{"formula": "β-Si3N4(0001) with 6.0 OH/nm² and 6.0 NH/nm²", "case": "inhibitor layer of (dimethylamino)trimethylsilane (bound by SiMe3(NMe2) + H* → SiC3H9* + C2H7N), 1.50 nm² supercell, coverage of 0.7 molecules/nm²", "xc": "r2SCAN+rVV10", "remark": "one edge is a state of the slab's back; the slab has a lower form", "highest occupied level of the slab (relative to vacuum) [eV]": -6.17, "lowest unoccupied level of the slab (relative to vacuum) [eV]": -1.48}
{"formula": "initially bare α-Al2O3(0001), after replacing 2.9 O per nm² by 2 Cl each", "case": "1.37 nm² cell", "xc": "r2SCAN+rVV10", "highest occupied level of the slab (relative to vacuum) [eV]": -8.06, "lowest unoccupied level of the slab (relative to vacuum) [eV]": -3.90}
{"formula": "a-SiO2 with 4.1 Si-CH3 groups/nm²", "case": "etch step (*O)3Si(CH3) + HF(g) + H2O(g) → (*O)3SiF + CH4(g) + H2O(g) (HF replacing CH3, with H2O as the proton's relay), surface Si with pre-reaction bonds to O of 1.61, 1.64 and 1.66 Å and to C of 1.84 Å, of which the 1.84 Å one breaks, lateral cell area 1.45 nm²", "xc": "r2SCAN+rVV10", "remark": "may include the release of crowding strain; one patch of a glass that a learned potential made; one site of one small amorphous model", "highest occupied level of the slab (after the step, with any gaseous product gone, relative to vacuum) [eV]": -7.38, "lowest unoccupied level of the slab (after the step, with any gaseous product gone, relative to vacuum) [eV]": -1.38, "change in the cell's outward dipole (after the step, with any gaseous product gone, from the surface before the step) [e Å]": -0.23}
{"formula": "OH-terminated amorphous InGaZnO4 (6.9 OH nm⁻²)", "case": "reaction O-InMe(dmp)* + H2O → O-In(OH)(dmp)* + CH4 (co-reactant's ligand exchange; following O-H* + InMe2(dmp) → O-InMe(dmp)* + CH4; the grafted In is bonded to two O of the surface; dmp = 3-dimethylaminopropyl), cell area 1.16 nm²", "xc": "r2SCAN+rVV10", "remark": "one patch of a glass that a learned potential made", "highest occupied level of the slab (before the step, relative to vacuum) [eV]": -5.28, "lowest unoccupied level of the slab (before the step, relative to vacuum) [eV]": -3.45, "change in the cell's outward dipole (at the transition state, from the surface before the step) [e Å]": -0.22}
{"formula": "Si(111), with one H on each top Si atom, after adsorbing 0.9 HCl per nm²", "case": "1.15 nm² cell", "xc": "HSE06//r2SCAN+rVV10", "remark": "a rebuilt layer, which a real surface needn't reach; r2SCAN+rVV10 missed its lab check on level shifts", "highest occupied level of the slab (relative to vacuum) [eV]": -5.51, "lowest unoccupied level of the slab (relative to vacuum) [eV]": -3.74}
{"formula": "Cl-decorated MoS2 single layer, 8.6 Cl adatoms per nm²", "case": "1.40 nm² supercell", "xc": "HSE06//r2SCAN+rVV10", "remark": "a rebuilt layer, which a real surface needn't reach", "highest occupied level of the slab (relative to vacuum) [eV]": -7.62, "lowest unoccupied level of the slab (relative to vacuum) [eV]": -7.11}
{"formula": "Si0.5Ge0.5(100)(2×1) with two H per dimer (one on each atom)", "case": "etch step (*Ge)2(*SiH)Ge(OH) + H2O(g) → (*Ge)(*SiH)Ge(OH)2 + *GeH (H2O breaking the Ge-Ge back bond), cell area 1.22 nm²", "xc": "r2SCAN+rVV10", "remark": "its k-points omit Γ, so the gap may be too wide; one random arrangement of the alloy", "highest occupied level of the slab (before the step, relative to vacuum) [eV]": -5.19, "lowest unoccupied level of the slab (before the step, relative to vacuum) [eV]": -3.55}
{"formula": "H-Ge(100) surface (2×1, 1 H on each dimer atom)", "case": "etch step (*Ge)2(*GeH)GeH + F(g) → (*Ge)2(*GeH)Ge• + HF(g) (F• taking H), cell area 1.28 nm²", "xc": "r2SCAN+rVV10", "remark": "its k-points omit Γ, so the gap may be too wide", "highest occupied level of the slab (before the step, relative to vacuum) [eV]": -4.92, "lowest unoccupied level of the slab (before the step, relative to vacuum) [eV]": -3.54, "highest occupied level of the slab (after the step, with any gaseous product gone, relative to vacuum) [eV]": -4.94, "lowest unoccupied level of the slab (after the step, with any gaseous product gone, relative to vacuum) [eV]": -4.17}
{"formula": "aminated monoclinic HfO2(001), with 3.8 bridging NH2 and 3.8 bridging OH per nm², after replacing 0.9 NH2 per nm² by Br", "case": "1.05 nm² supercell", "xc": "r2SCAN+rVV10", "remark": "a rebuilt layer, which a real surface needn't reach; the starting surface has a lower form", "highest occupied level of the slab (relative to vacuum) [eV]": -5.68, "lowest unoccupied level of the slab (relative to vacuum) [eV]": -1.50}
{"formula": "hydroxylated monoclinic ZrO2(-111), with 4.5 bridging OH per nm²", "case": "etch step HBr(g) → Br (on 1 Zr) + H (on 1 O) (HBr splitting its H-Br bond, starting over Zr and O), cell area 1.33 nm²", "xc": "r2SCAN+rVV10", "highest occupied level of the slab (before the step, relative to vacuum) [eV]": -6.52, "lowest unoccupied level of the slab (before the step, relative to vacuum) [eV]": -2.10, "change in the cell's outward dipole (with the products adsorbed, from the surface before the step) [e Å]": -0.41}
{"formula": "H/4H-SiC(0001) at a coverage of one H on every surface Si site", "case": "etch step (*C)3SiH + H2O(g) → (*C)2SiH(OH) + *CH (H2O breaking the Si-C back bond), cell area 0.98 nm²", "xc": "r2SCAN+rVV10", "remark": "on the hexagonally stacked one of this polytype's two terraces", "highest occupied level of the slab (before the step, relative to vacuum) [eV]": -6.14, "lowest unoccupied level of the slab (before the step, relative to vacuum) [eV]": -3.29, "change in the cell's outward dipole (at the transition state, from the surface before the step) [e Å]": 0.24}
{"formula": "clean AlN(11-20)", "case": "reaction GaCH3(g) → GaCH3* (adsorption of a growth species), 1.07 nm² cell", "xc": "r2SCAN+rVV10", "remark": "its k-points omit Γ, so the gap may be too wide", "highest occupied level of the slab (before adsorption, relative to vacuum) [eV]": -6.06, "lowest unoccupied level of the slab (before adsorption, relative to vacuum) [eV]": -2.03, "highest occupied level of the slab (with the molecule adsorbed, relative to vacuum) [eV]": -5.38, "lowest unoccupied level of the slab (with the molecule adsorbed, relative to vacuum) [eV]": -2.27}
{"formula": "amorphous TiO2 with 4.1 OH per nm²", "case": "inhibitor layer of acetylacetone (enol) (bound by Hacac + OH* → C5H7O2* + H2O), 1.46 nm² cell, 0.7 molecules per nm²", "xc": "r2SCAN+rVV10", "remark": "one patch of a glass that a learned potential made; sensitive to the site", "highest occupied level of the slab (relative to vacuum) [eV]": -6.51, "lowest unoccupied level of the slab (relative to vacuum) [eV]": -3.92}
{"formula": "wurtzite-structure ZnO (10-10) facet taken from the bare state to a surface loading of 1.5 H atoms per nm²", "case": "1.34 nm² supercell", "xc": "HSE06//r2SCAN+rVV10", "highest occupied level of the slab (relative to vacuum) [eV]": -6.87, "lowest unoccupied level of the slab (relative to vacuum) [eV]": -4.28}
{"formula": "amorphous Ta2O5 surface with an OH density of 4.7 nm⁻²", "case": "inhibitor layer of ethanol (bound by EtOH + OH* → C2H5O* + H2O), 1.27 nm² supercell, coverage of 0.8 molecules/nm²", "xc": "r2SCAN+rVV10", "remark": "one patch of a glass that a learned potential made; the slab has a lower form", "highest occupied level of the slab (relative to vacuum) [eV]": -6.62, "lowest unoccupied level of the slab (relative to vacuum) [eV]": -2.85}
{"formula": "H-adsorbed diamond(100) (θ = 7.9 H/nm², clean starting surface: 2×1, symmetric dimers)", "case": "1.01 nm² supercell", "xc": "HSE06//r2SCAN+rVV10", "remark": "r2SCAN+rVV10 missed its lab check on level shifts; r2SCAN+rVV10's magnetism here may be an artefact", "highest occupied level of the slab (relative to vacuum) [eV]": -5.62, "lowest unoccupied level of the slab (relative to vacuum) [eV]": -2.41}